Calculated properties

La2PBr2 (space group P-3m1) | r2SCAN+rVV10 | elastic constant (C11) 72.2 GPa | elastic constant (C12) 25.0 GPa | elastic constant (C13) 15.9 GPa | elastic constant (C33) 33.5 GPa | elastic constant (C44) 11.0 GPa | elastic constant (C14) -1.5 GPa